DFT results

| Compound | Space group | Functional | Result |
|---|---|---|---|
| hexagonal MgYPd | P63/mmc | MS1 | computed band gap 0.00 eV |
| trigonal Ba3FeSn2O9 | P-3m1 | MS1 | magnetic moment 0.27 μ_B/atom |